Calculated properties

r2SCAN run on added Ba atom in a-SiCN:H (H content 39 at.%), mean over cells' lowest sites (remark: not checked against measurements; the glass is a bond-switching model) finished: ε(2+/0) − E_v = 1.56 eV
r2SCAN run on Ir (Fm-3m, no. 225), unsupported 1.16-nm-thick nanosheet with (100) faces, made, 6 atomic layers, with 6.7 N atoms/nm² adsorbed in an ordered layer on the top face, 300 K, current along [001] (remark: not checked against measurements; the adsorbed layer is unstable against desorbing as molecules) finished: ballistic conductance divided by width (G_b/W) = 20.1 G₀/nm, ballistic conductance per unit cross-sectional area = 1.35 ×10¹⁵ S/m², specific ballistic conductance (G/A) divided by its bulk value = 0.668, electrical conductivity normalized to the bulk value for the same constant relaxation time = 0.407, ballistic conductance relative to the clean film along the same crystal direction = 0.779
r²SCAN+rVV10 run on amorphous SiO2 with 4.1 OH/nm², reaction O-H* + Mo(NtBu)2(NMe2)2 → O-Mo(NtBu)2(NMe2)* + HNMe2 (Mo(NtBu)2(NMe2)2 = bis(tert-butylimido)bis(dimethylamido)molybdenum) at a full inhibitor layer of bis(dimethylamino)dimethylsilane (bound by SiMe2(NMe2)2 + H* → SiC4H12N* + C2H7N; 2.1 per nm²), less one molecule per cell,, 1.45 nm² cell (remark: not checked against measurements; from a constrained structure, not a true saddle; one patch of a glass that a learned potential made; the reference layer relaxed to a lower form; the slab has a lower form) finished: transition-state energy relative to the separated reactants = -0.50 eV, activation barrier relative to the adsorbed state = 0.38 eV
LAK on r²SCAN geometries run on amorphous In-Ga-Zn-O (In:Ga:Zn = 1:1:4), In atom (bonded to 5 O; 2.00 Å from the defect) at an O vacancy (charge +2; the missing O was bonded to 1 In and 3 Zn; nearest metals In at 2.0 Å, Zn at 2.4 Å, Zn at 2.4 Å, Zn at 2.5 Å and Zn at 3.1 Å) (remark: such values missed their lab check, which had only other elements; a learned potential made the glass) finished: C_Q(¹¹⁵In) = 104 MHz
r²SCAN-D4/SMD//B3LYP-D4 with no outer waters run on the aqueous conversion of [Cu(C2H2N3)(H2O)4]⁺ (square pyramidal, doublet, ligand bound by 1 ring N) to [Cu(C2H2N3)(H2O)3]⁺ (square planar, doublet, ligand bound by 1 ring N), balanced by liquid water; ligand, in any protonation state: 1,2,3-triazole (remark: not checked against measurements) finished: standard-state Gibbs free energy change (25 °C) = 11.7 kJ mol⁻¹
r2SCAN run on amorphous In-Ga-Zn-O (In:Ga:Zn = 5:1:6), Zn atom (neighbours O at 1.98, 2.00, 2.02 and 2.07 Å; nearest metal Zn at 2.71 Å; 1.96 Å from the defect) at an O vacancy (charge +1; the missing O was bonded to 1 In, 1 Ga and 2 Zn; nearest metals Ga at 1.9 Å, In at 2.0 Å, Zn at 2.0 Å, Zn at 2.8 Å and Zn at 2.9 Å) (remark: a learned potential made the glass; it may ionize in a larger cell; this form is never the stable one in HSE06) finished: site-projected s spin magnetisation (PAW sphere) = 0.007 electrons, spin-up minus spin-down p occupancy of the atom's PAW sphere = 0.008 electrons, d-orbital spin population in the atom's PAW sphere = 0.011 electrons
ωB97M(2)//PBE0-D3(BJ) run on gas-phase reaction CH2CHNH2 → CH2CNH + H2 (remark: not checked against measurements) finished: enthalpy change for the reaction at 298 K = 132.9 kJ mol⁻¹
r²SCAN+rVV10 run on amorphous WO3 with 4.1 OH/nm² (model of the native oxide on W), reaction MoCl5 → MoCl4* + Cl* at a full inhibitor layer of butylphosphonic acid (bound by BuPO3H2 + OH* → PC4H10O3* + H2O; 1.4 per nm²), less one molecule per cell,, 1.46 nm² cell (remark: an unconfirmed saddle; one patch of a glass that a learned potential made) finished: TS bond length of the reacting Mo–O pair = 1.77 angstrom, TS bond length of the reacting Cl–W pair = 2.37 angstrom, TS bond length of the reacting Mo–Cl pair = 3.26 angstrom, TS bond length of the reacting O–W pair = 2.09 angstrom
r²SCAN ΔSCF run on amorphous In-Ga-Zn oxide (In:Ga:Zn = 1:1:2), O atom (neighbours Zn at 1.92 Å (which has 4 O), In at 2.13 Å (5 O), Ga at 2.16 Å (4 O), In at 2.21 Å (6 O); 2.45 Å from the defect) at an O vacancy (charge 0; the missing O was bonded to 2 Ga and 1 Zn; nearest metals Ga at 1.6 Å, Ga at 1.6 Å, Zn at 2.4 Å, Zn at 3.2 Å and Zn at 3.6 Å) (remark: not checked against measurements; a learned potential made the glass) finished: ΔBE(O 1s) relative to the O mean in the defect-free film = 0.25 eV
B3LYP-D4/C-PCM run on the second transition state in the aqueous cleavage of the Ge-Ge bond of GeH(GeH3)2-GeH3 (a cluster model of germanium) by water, 3 further explicit waters, in pure water, direct path with no adduct; at this point: H transfer finished: Ge-Ge bond distance (bond to the leaving group) = 4.167 angstrom, magnitude of the unstable-mode frequency = 596 cm⁻¹
r²SCAN-D4//ωB97X-D3(BJ) run on gas-phase dissociative ionization e⁻ + SiF2(OMe) → SiF2 + OCH3⁺ (rearranged) + 2 e⁻ (remark: not checked against measurements) finished: E_th (thermochemical, 0 K) = 10.41 eV
r²SCAN+rVV10 run on FSG (SiOF) with 7 at.% F (modeled as Si36F8O68), reaction Si-F + H2 → Si-H + HF of one molecule with one Si-F bond, at one 1.58 Å bond picked for a low product, with the attacked Si bonded to 1 F and 3 O, and the leaving F to 1 Si, with the molecule beside it, before it reacts (remark: the glass is a bond-switching model) finished: net atomic charge on the attacked Si (Bader) = 3.28 e, q_Bader(leaving F) = -0.85 e, partial charge (Bader) on the attacking H of the molecule = 0.00 e, partial charge (Bader) on the transferred H = 0.00 e
RPBE//rev-vdW-DF2 run on MoO2* on the Si-terminated hexagonal MoSi2(10-11) surface (remark: the same calculation in rev-vdW-DF2 missed its lab check on binding energies) finished: harmonic Gibbs free energy of adsorption at 10 Pa and 200 °C = -3.05 eV, harmonic Gibbs free energy of adsorption at 10 Pa and 300 °C = -2.75 eV, harmonic Gibbs free energy of adsorption at 10 Pa and 400 °C = -2.45 eV
ωB97M-V/SMD//B3LYP-D4 run on aqueous-phase Ge–H bond cleavage by H2O in a GeH(GeH3)2–H cluster representing germanium, 4 further explicit waters, in pure water, direct path with no adduct (remark: this method missed its lab check) finished: electronic energy of the pre-reaction complex with respect to the separated reactants = -29.7 kJ mol⁻¹, electronic energy of the transition state relative to the separated reactants (Ge-O forms, Ge-H breaks and 5 H transfers) = 142.2 kJ/mol, electronic energy of the exit-channel complex relative to the separated-reactant asymptote = -8.4 kJ mol⁻¹
rev-vdW-DF2 run on dissociation of adsorbed cyclo[C(CH2CH3)(SiH2)CHCHCHCH] into cyclo[C(CH2CH3)(SiH)CHCHCHCH]* and H* on Ni/Si-terminated NiSi(111) (remark: the surface itself rearranges; a lower path, on which other bonds change too, may exist; the barrier may be too low, as DFT didn't follow the whole path) finished: Si-H bond length in the transition state (breaking bond) = 2.06 angstrom, magnitude of the TS imaginary frequency with the slab atoms held fixed = 505 cm⁻¹, net adsorbate charge at the transition state from Bader analysis = -1.80 e, ZPE difference between transition state and initial state = -0.08 eV
r2SCAN run on amorphous InGaZnO4, 12 O atoms (those within 4 Å of the defect) at an O vacancy (charge 0; the missing O was bonded to 1 Ga and 2 Zn; nearest metals Zn at 1.6 Å, Ga at 1.7 Å, Zn at 1.8 Å, Zn at 2.7 Å and Zn at 3.3 Å) (remark: not checked against measurements; a learned potential made the glass) finished: mean O 1s ΔBE (initial state, same atoms, defective minus defect-free) = 0.02 eV
PBEsol run on perovskite SrTiO3 with 1 Bi and 1 Na both substituting for Sr per 4 formula units, lowest arrangement found, stress-free, space group Pm, pseudocubic axes a ≤ b ≤ c (remark: not checked against measurements) finished: lattice constant a = 3.856 angstrom, unit-cell dimension b = 3.882 angstrom, c lattice parameter = 3.949 angstrom, cell volume per formula unit = 59.11 Å³, mean metal–anion–metal bridging angle between octahedra = 163.3 °, maximum deviation of the cell angles from 90° = 0.5 °
transition-state theory on HSE06-D3(BJ)//r²SCAN+rVV10 run on hydroxylated monoclinic ZrO2(-111) facet bearing 4.5 bridging OH groups per square nanometer, reaction O-H* + HfCl4 → O-HfCl3* + HCl at a full inhibitor layer of trimethoxy(propyl)silane (bound by Si(nPr)(OMe)3 + H* → SiC5H13O2* + CH4O; 2.3 per nm²), 1.33 nm² cell, gas at 10 Pa (remark: not checked against measurements; other bonds change too; with estimated vibrations) finished: log10 of the site-normalised net rate (s⁻¹) at 150 °C, parallel reactions not considered = -8.8, log10 of the site-normalised net rate (s⁻¹) at 250 °C, parallel reactions not considered = -7.4, log10 of the site-normalised net rate (s⁻¹) at 350 °C, parallel reactions not considered = -6.4
CCSD(T)//ωB97X-D3(BJ) run on dissociation of gaseous HfCl(NH3) into HfCl and NH3 (remark: not checked against measurements) finished: energy required to break the bond at T = 0 K = 1.05 eV
harmonic transition-state theory on r²SCAN+rVV10//rev-vdW-DF2 run on the reaction CoO* → Co* + O* on Co(0001) (remark: the same calculation in rev-vdW-DF2 missed its lab check on barriers; the saddle has no imaginary mode on a rigid slab) finished: lg(k_fwd/s⁻¹) at 200 °C = 10.4, lg(k_fwd/s⁻¹) at 300 °C = 10.8, lg(k_fwd/s⁻¹) at 400 °C = 11.0, log10(k_rev/s⁻¹) at 300 °C, per site at unit coverages = 11.0
ωB97M-V//ωB97X-D3(BJ) run on Ta((CH3)3CN)(N(CH3)2)3 + N2H4 → Ta((CH3)3CNH)(N(CH3)2)3(NH2NH) addition channel in the gas phase finished: Eckart κ(T) for the highest transition state at T = 100 °C = 7, Eckart κ(T) for the highest transition state at T = 200 °C = 3.1, Eckart κ(T) for the highest transition state at T = 300 °C = 2.1, Eckart κ(T) for the highest transition state at T = 400 °C = 1.7
r²SCAN+rVV10 run on Si32C16O48H32 supercell representing OSG (SiCOH) with one CH2 bridge per three oxygen bridges, one Xe atom, at one cell's bottleneck, in a ring of 12 Si, 3 C and 9 O atoms, centred 1.57 Å from the nearest atom of the undisturbed glass, closest contact Xe to H 2.62 Å (remark: the glass is a bond-switching model) finished: hop length d over the migration barrier = 12.1 angstrom, max. net displacement of a matrix atom in the diffusion jump = 0.2 angstrom, single-hop migration barrier from the shallower site (coarser settings) = 1.26 eV, single-jump E_a from the more stable side (coarser settings) = 1.26 eV
r²SCAN+rVV10//rev-vdW-DF2 run on Mo(N(CH3)2)4 adsorbed on Mo(110) precovered with 9.1 C per nm², 1.75 nm² cell (remark: the same calculation in rev-vdW-DF2 missed its lab check on clean surfaces; the surface itself rearranges; the layer rearranges into a lower form than its reference; it may split as it lands; the layer has a lower arrangement that the search missed; may include a further rebuilding of the surface) finished: adsorption energy, with more negative values meaning stronger binding = -5.05 eV
DD-r²SCAN run on diamond cubic Si, substitutional thallium atom (Tl(Si)), in its lowest form at each charge finished: relaxation volume in charge state -1 with the Fermi level at the valence band maximum = 12.0 Å³, V_rel (q = -1, E_F = CBM) = 14.7 Å³, biaxial strain coefficient of the formation energy ((001) plane, tensile strain positive) in charge state -1, Fermi energy at the valence-band maximum = -94 meV/%, dE_f/dε (uniaxial stress ∥ [110], tensile ε > 0, q = -1, E_F = E_VBM) = -44 meV/%